Calculated properties

Valence-band holes in barium metasilicate (space group R$\bar{3}$m) was studied in HSE06 + spin-orbit coupling, where its thermoelectric power at room temperature and a carrier density of 1e+18 cm⁻³ equals 580 μV K⁻¹, its thermoelectric power at room temperature and a carrier density of 1e+19 cm⁻³ equals 383 μV K⁻¹, its thermoelectric power at room temperature and a carrier density of 1e+20 cm⁻³ equals 196 μV K⁻¹ and its thermoelectric power at room temperature and a carrier density of 1e+21 cm⁻³ equals 64 μV K⁻¹.
Within r2SCAN + spin-orbit coupling, valence-band holes in La$_{3}$GaO$_{6}$ (space group Cmc2$_{1}$) (remark: The holes are so heavy that they may hop rather than move in bands, which the calculation assumes) is found to have a thermoelectric power at room temperature and a carrier density of 1e+18 cm⁻³ of 721 μV K⁻¹, a thermoelectric power at room temperature and a carrier density of 1e+19 cm⁻³ of 523 μV K⁻¹, a thermoelectric power at room temperature and a carrier density of 1e+20 cm⁻³ of 325 μV K⁻¹ and a thermoelectric power at room temperature and a carrier density of 1e+21 cm⁻³ of 133 μV K⁻¹.
Within DFT-HSE06, valence-band holes in TlHoSe$_{2}$ (space group R$\bar{3}$m) is found to have a thermoelectric power at room temperature and a carrier density of 1e+18 cm⁻³ of 331 μV K⁻¹, a thermoelectric power at room temperature and a carrier density of 1e+19 cm⁻³ of 150 μV K⁻¹ and a thermoelectric power at room temperature and a carrier density of 1e+20 cm⁻³ of 43 μV K⁻¹.
Within HSE06 + spin-orbit coupling, electrons in Sr2H3I (space group P-3m1) is found to have a thermoelectric power at room temperature and a carrier density of 1e+18 cm⁻³ of -639 μV K⁻¹, a thermoelectric power at room temperature and a carrier density of 1e+19 cm⁻³ of -441 μV K⁻¹, a thermoelectric power at room temperature and a carrier density of 1e+20 cm⁻³ of -248 μV K⁻¹ and a thermoelectric power at room temperature and a carrier density of 1e+21 cm⁻³ of -92 μV K⁻¹.
Within HSE06 + spin-orbit coupling, free carriers (electrons) in La$_{3}$YO$_{6}$ (space group R$\bar{3}$) is found to have a thermoelectric power at room temperature and a carrier density of 1e+18 cm⁻³ of -410 μV K⁻¹, a thermoelectric power at room temperature and a carrier density of 1e+19 cm⁻³ of -219 μV K⁻¹ and a thermoelectric power at room temperature and a carrier density of 1e+20 cm⁻³ of -73 μV K⁻¹.
Within HSE06 + spin-orbit coupling, valence-band holes in Sr$_{3}$Sc$_{2}$Bi$_{4}$ (space group C2/m) is found to have a thermoelectric power at room temperature and a carrier density of 1e+18 cm⁻³ of 494 μV K⁻¹, a thermoelectric power at room temperature and a carrier density of 1e+19 cm⁻³ of 299 μV K⁻¹, a thermoelectric power at room temperature and a carrier density of 1e+20 cm⁻³ of 128 μV K⁻¹ and a thermoelectric power at room temperature and a carrier density of 1e+21 cm⁻³ of 27 μV K⁻¹.
Within r2SCAN + spin-orbit coupling, valence-band holes in palladium(II) diphosphate (space group C2/c) (remark: The undoped crystal's own electrons and holes change the coefficient by 10 μV/K or more up to 10¹⁹ per cm³ at 900 K, and the second set's often at heavier doping and lower temperature too. Those values, of which some even have their sign reversed, hang on the gap, and on giving electrons and holes the same relaxation time. r2SCAN usually makes a gap too narrow. HSE06 gives these bands a gap of 2.85 eV; The holes are so heavy that they may hop rather than move in bands, which the calculation assumes) is found to have a thermoelectric power at room temperature and a carrier density of 1e+18 cm⁻³ of 794 μV K⁻¹, a thermoelectric power at room temperature and a carrier density of 1e+19 cm⁻³ of 595 μV K⁻¹, a thermoelectric power at room temperature and a carrier density of 1e+20 cm⁻³ of 397 μV K⁻¹ and a thermoelectric power at room temperature and a carrier density of 1e+21 cm⁻³ of 197 μV K⁻¹.
Valence-band holes in Sc$_{3}$InS$_{6}$ (space group R3) was studied in r2SCAN + spin-orbit coupling, where its thermoelectric power at room temperature and a carrier density of 1e+18 cm⁻³ equals 493 μV K⁻¹, its thermoelectric power at room temperature and a carrier density of 1e+19 cm⁻³ equals 303 μV K⁻¹, its thermoelectric power at room temperature and a carrier density of 1e+20 cm⁻³ equals 156 μV K⁻¹ and its thermoelectric power at room temperature and a carrier density of 1e+21 cm⁻³ equals 78 μV K⁻¹.
Within r2SCAN + spin-orbit coupling, free carriers (electrons) in lithium azide (space group C2/m) is found to have a thermoelectric power at room temperature and a carrier density of 1e+18 cm⁻³ of -598 μV K⁻¹, a thermoelectric power at room temperature and a carrier density of 1e+19 cm⁻³ of -400 μV K⁻¹, a thermoelectric power at room temperature and a carrier density of 1e+20 cm⁻³ of -212 μV K⁻¹ and a thermoelectric power at room temperature and a carrier density of 1e+21 cm⁻³ of -93 μV K⁻¹.
Within r2SCAN + spin-orbit coupling, free carriers (electrons) in Na$_{2}$PdH$_{4}$ (space group I4/mmm) is found to have a thermoelectric power at room temperature and a carrier density of 1e+18 cm⁻³ of -454 μV K⁻¹, a thermoelectric power at room temperature and a carrier density of 1e+19 cm⁻³ of -260 μV K⁻¹, a thermoelectric power at room temperature and a carrier density of 1e+20 cm⁻³ of -104 μV K⁻¹ and a thermoelectric power at room temperature and a carrier density of 1e+21 cm⁻³ of -31 μV K⁻¹.
Within HSE06 + spin-orbit coupling, free carriers (electrons) in Sr$_{2}$MgWN$_{4}$ (space group Pmmn) is found to have a thermoelectric power at room temperature and a carrier density of 1e+18 cm⁻³ of -546 μV K⁻¹, a thermoelectric power at room temperature and a carrier density of 1e+19 cm⁻³ of -348 μV K⁻¹, a thermoelectric power at room temperature and a carrier density of 1e+20 cm⁻³ of -158 μV K⁻¹ and a thermoelectric power at room temperature and a carrier density of 1e+21 cm⁻³ of -35 μV K⁻¹.
Within r2SCAN + spin-orbit coupling, free carriers (electrons) in NaAuTe (space group P6$_{3}$/mmc) (remark: The undoped crystal's own electrons and holes change the coefficient by 10 μV/K or more up to 10¹⁹ per cm³ at 300 K, up to 10²⁰ at 600 K and up to 10²⁰ at 900 K, and the second set's often at heavier doping and lower temperature too. Those values hang on the overlap, and on giving electrons and holes the same relaxation time. r2SCAN can close a real gap) is found to have a thermoelectric power at room temperature and a carrier density of 1e+18 cm⁻³ of -17 μV K⁻¹, a thermoelectric power at room temperature and a carrier density of 1e+19 cm⁻³ of -29 μV K⁻¹ and a thermoelectric power at room temperature and a carrier density of 1e+20 cm⁻³ of -35 μV K⁻¹.
Within r2SCAN + spin-orbit coupling, electrons in rock-salt PbTe (space group Fm-3m) (remark: The undoped crystal's own electrons and holes change the coefficient by 10 μV/K or more up to 10¹⁸ per cm³ at 300 K, up to 10¹⁹ at 600 K and up to 10¹⁹ at 900 K, and the second set's often at heavier doping and lower temperature too. Those values hang on the gap, and on giving electrons and holes the same relaxation time. r2SCAN usually makes a gap too narrow. HSE06 gives these bands a gap of 0.19 eV) is found to have a thermoelectric power at room temperature and a carrier density of 1e+18 cm⁻³ of -210 μV K⁻¹, a thermoelectric power at room temperature and a carrier density of 1e+19 cm⁻³ of -95 μV K⁻¹ and a thermoelectric power at room temperature and a carrier density of 1e+20 cm⁻³ of -43 μV K⁻¹.
Holes in Ba3P6O6N8 (space group P-3) was studied in r2SCAN + spin-orbit coupling, where its thermoelectric power at room temperature and a carrier density of 1e+18 cm⁻³ equals 602 μV K⁻¹, its thermoelectric power at room temperature and a carrier density of 1e+19 cm⁻³ equals 404 μV K⁻¹, its thermoelectric power at room temperature and a carrier density of 1e+20 cm⁻³ equals 206 μV K⁻¹ and its thermoelectric power at room temperature and a carrier density of 1e+21 cm⁻³ equals 41 μV K⁻¹.
Free carriers (electrons) in wurtzite aluminium nitride was studied in HSE06 + spin-orbit coupling, where its thermoelectric power at room temperature and a carrier density of 1e+18 cm⁻³ equals -341 μV K⁻¹, its thermoelectric power at room temperature and a carrier density of 1e+19 cm⁻³ equals -158 μV K⁻¹ and its thermoelectric power at room temperature and a carrier density of 1e+20 cm⁻³ equals -43 μV K⁻¹.
Within HSE06 + spin-orbit coupling, valence-band holes in Ba$_{3}$In$_{2}$O$_{5}$F$_{2}$ (space group I4/mmm) is found to have a thermoelectric power at room temperature and a carrier density of 1e+18 cm⁻³ of 563 μV K⁻¹, a thermoelectric power at room temperature and a carrier density of 1e+19 cm⁻³ of 365 μV K⁻¹, a thermoelectric power at room temperature and a carrier density of 1e+20 cm⁻³ of 168 μV K⁻¹ and a thermoelectric power at room temperature and a carrier density of 1e+21 cm⁻³ of 26 μV K⁻¹.